Computed values

Compound	Symmetry	System	Functional	Remark	Result
Im-3m Fe(110) on F-43m BP(110), fit 2	-	-	r2SCAN+rVV10 with HSE06 band edges	this method failed a lab check: a barrier's change between two metals on one substrate	Schottky barrier height for electrons 1.10 eV; Schottky barrier height for holes 0.854 eV
cubic Mo(110)/rhombohedral LaAlO3(10-14)	-	-	r2SCAN+rVV10	this method failed a lab check: work of separation	separation work 1.83 J/m2
Cd3Te2Se	Cc	-	r2SCAN+rVV10	-	magnetization M 0.00 μ_B/atom
Pna21 ZnSiN2(010) on 4H SiC(11-20)	-	-	r2SCAN+rVV10	-	separation work 4.59 J/m2; minimum interfacial distance 1.77 Å; interface dipole Δ -0.828 eV
orthorhombic Nb2B3(010)/rhombohedral KLaO2(10-11), coincidence cell 2	-	-	r2SCAN+rVV10	-	minimum interfacial distance 1.96 Å; interface dipole Δ 3.28 eV
orthorhombic NiSb2(101)/tetragonal ZnSb2O6(100)	-	-	r2SCAN+rVV10	this method failed a lab check: work of separation	separation work 0.958 J/m2
F-43m ZnS(110) on P2/c GdTaO4(001), fit 3	-	-	r2SCAN+rVV10 with HSE06 band edges	4f levels left out	valence band offset (film relative to the substrate) 2.08 eV; conduction band offset (film relative to the substrate) -0.120 eV
P4/mmm NbIr(101) on Fm-3m CaO(100)	-	-	r2SCAN+rVV10	-	minimum interfacial distance 2.05 Å; interface dipole Δ 2.50 eV
Pnna GeAsSe(001) on P43212 ZnP2(001)	-	-	r2SCAN+rVV10 with HSE06 band edges	-	valence band offset (film relative to the substrate) -0.662 eV; conduction band offset (film relative to the substrate) -0.510 eV
cubic PbS(111)/rhombohedral Zn2SiO4(21-31) junction	-	-	r2SCAN+rVV10 with HSE06 band edges	-	valence band offset (film relative to the substrate) 3.09 eV; conduction band offset (film relative to the substrate) -1.32 eV
In0.5Ga0.5As0.5P0.5/AlAs0.75P0.25 on GaAs(001)	-	-	HSE06 with spin–orbit coupling	-	conduction band offset (second layer relative to the first layer) 0.0896 eV; valence band offset (first layer relative to the second layer) 0.531 eV; calculated band gap Eg of the first layer 1.32 eV; calculated band gap Eg of the second layer 1.94 eV
Pt3In2Sn	P6/mmm	(0001) surface plane	r²SCAN	perhaps lowered by a distortion	E_surf 0.83 J/m2
rhombohedral RbSmS2(10-11)/orthorhombic Sb2Se3(101) junction	-	-	r2SCAN+rVV10 with HSE06 band edges	4f levels left out	valence band offset (film relative to the substrate) -0.736 eV; conduction band offset (film relative to the substrate) 1.01 eV
cubic Cs(111)/hexagonal ZrB2(0001), coincidence cell 3	-	-	r2SCAN+rVV10	-	separation work 1.88 J/m2; minimum interfacial distance 3.04 Å; contact potential -4.15 eV
cubic AgCl(100)/cubic CaO(100)	-	-	r2SCAN+rVV10	-	separation work 0.601 J/m2; minimum interfacial distance 2.25 Å; interface dipole Δ 0.941 eV
cubic KCl(100)/rhombohedral CuRhO2(01-12) junction	-	-	r2SCAN+rVV10 with HSE06 band edges	-	valence band offset (film relative to the substrate) -3.03 eV; conduction band offset (film relative to the substrate) 1.27 eV
DyNiAl2	Cmcm	-	r²SCAN	-	E_form -0.69 eV per atom
cubic TaC(100)/cubic DyH2(111)	-	-	r2SCAN+rVV10	-	separation work 2.21 J/m2; minimum interfacial distance 1.99 Å; contact potential 0.712 eV
orthorhombic Ga(100)/trigonal CaI2(0001)	-	-	r2SCAN+rVV10	-	minimum interfacial distance 4.07 Å; interface dipole Δ 0.196 eV
1L-WSSe (S side down) on a Ca2N electrode	-	-	r2SCAN+rVV10	-	work of separation without relaxation 1.66 J/m2; interlayer distance 2.55 Å; work function Φ of the contact 3.57 eV; vacuum level shift on adding the 2D layer 0.401 eV
Fm-3m BaSe(100) on P21/c HfO2(11-1)	-	-	r2SCAN+rVV10	-	separation work 0.639 J/m2; minimum interfacial distance 2.62 Å; interface dipole Δ -0.796 eV
trigonal Ti2O(10-10) contact on orthorhombic P2O5(100)	-	-	r2SCAN+rVV10 with HSE06 band edges	this method failed a lab check: a barrier's change between two metals on one substrate	Schottky barrier height for electrons 1.63 eV; Schottky barrier height for holes 5.97 eV
cubic BaO(100)/tetragonal LaSF(001) junction, coincidence cell 2	-	-	r2SCAN+rVV10 with HSE06 band edges	-	valence band offset (film relative to the substrate) 1.53 eV; conduction band offset (film relative to the substrate) 2.41 eV
TiSi2/BeTe(001) metal-semiconductor junction	-	-	r2SCAN with HSE06 band edges	this method failed a lab check: a barrier's change between two contacts on one III–V crystal; this method failed a lab check: a barrier's change between two nitrides or other such compounds on Si or Ge	Schottky barrier height for electrons 1.55 eV; Schottky barrier height for holes 0.862 eV
Sc3Pt on amorphous HfO2	-	-	r2SCAN with HSE06 band edges	a learned potential made the glass; doubtful	Schottky barrier height for holes 4.54 eV
tetragonal AgAlTe2(101)/orthorhombic GeSe(001) junction	-	-	r2SCAN+rVV10 with HSE06 band edges	-	valence band offset (film relative to the substrate) -0.368 eV; conduction band offset (film relative to the substrate) 0.262 eV
cubic BaF2(110)/cubic KCl(110), coincidence cell 2	-	-	r2SCAN+rVV10	-	separation work 0.569 J/m2; minimum interfacial distance 2.71 Å; interface dipole Δ -0.909 eV
Fm-3m LiCl(100) on F-43m BeS(110)	-	-	r2SCAN+rVV10 with HSE06 band edges	-	valence band offset (film relative to the substrate) -1.43 eV; conduction band offset (film relative to the substrate) 2.38 eV
Mo7C3	P63	-	r²SCAN	-	shear modulus 153 GPa; Young's modulus (Y) 392 GPa
rhombohedral CdCl2(0001)/rhombohedral TeO3(0001) junction, coincidence cell 2	-	-	r2SCAN+rVV10 with HSE06 band edges	-	valence band offset (film relative to the substrate) 2.04 eV; conduction band offset (film relative to the substrate) 3.76 eV
cubic LiF(100)/tetragonal Ca4P2O(001) junction	-	-	r2SCAN+rVV10 with HSE06 band edges	-	valence band offset (film relative to the substrate) -6.25 eV; conduction band offset (film relative to the substrate) 3.57 eV
EuSi2/Si(001) metal-semiconductor junction	-	-	r²SCAN	-	specific interfacial energy 1.22 J/m2